Simulation summary

Compound  Space group  System  Method  Remark  Result  experiment
cubic BaSrTa2O6  Fm-3m  -  r²SCAN  -  ΔEf -3.13 eV/atom  -
LiMn(PO4)F  P-1  -  r²SCAN+U  -  magnetic moment per atom 0.00 μB/atom  -
hexagonal LaY  P63/mmc  (0001)-oriented surface  r²SCAN  on the La side of (0001), next to La  r2SCAN activation energy for CH4 dissociation from the gas phase 0.845 eV; DFT-r2SCAN transition-state energy for bond cleavage in CH4 0.84 eV; r²SCAN co-adsorption energy of adjacent CH4 fragments -0.74 eV  -
tetragonal Hg3BeTe4  I-42m  -  derived from HSE06, and from the study of doping limits (r²SCAN+rVV10, against HSE06's band edges)  -  width of the Fermi-level window between the doping limits 1.33 eV  -
orthorhombic Rb2Cu2SnTe4  Ibam  -  derived from HSE06, and from the study of doping limits (r²SCAN+rVV10, against HSE06's band edges)  -  width of the Fermi-level window between the doping limits 0.82 eV  -
Bi2Ir2O7  Fd-3m  -  PBEsol  -  ρ 11.10 g/cm³; energy relative to the most stable decomposition products -17 meV per atom; DOS(EF) 0.38 per eV per atom  -
cubic LaPt3Se4  Pm-3n  -  r²SCAN  -  ΔEf -0.91 eV/atom  -
wurtz-stannite Ag2CdGeS4  -  (010)-oriented surface  r²SCAN+rVV10  -  ionization potential (IP) 5.72 eV  -
triclinic Ga3Re(NO2)4(NO3)16  P1  -  r²SCAN+rVV10  -  cell volume per atom 12.3 Å^3/atom  -
MgMn4O8  P-1  -  HSE06  -  ΔEf -1.91 eV/atom  -
orthorhombic La3Pd2Cu3  Cmcm  -  r²SCAN+rVV10  -  ρ 7.67 g/cm³; energy relative to the most stable decomposition products 35 meV per atom; E_coh 4.70 eV/atom; DOS(EF) 0.64 per eV per atom  -
triclinic K2PbO2  P-1  -  r²SCAN+rVV10  -  ΔEf -1.44 eV/atom  -
Bi2Sn3Te6  R-3m  -  r²SCAN+rVV10  -  calculated E_gap 0.47 eV  -
B1 CdSe  -  -  r²SCAN  -  ρ 6.92 g/cm³; E_coh 2.46 eV/atom; DOS(EF) 0.038 per eV per atom  CdSe (P63mc): density = 5.74 g/cm³ (300 K), cohesive energy = 2.46 eV per atom (Born-Haber cycle)
triclinic Mg16Sn8Ge8BiP31  P1  -  r²SCANh  -  calculated E_gap 2.12 eV  -
B19 MoPt  -  (011)-oriented surface  r²SCAN  -  γ_surf 2.61 J m-2  -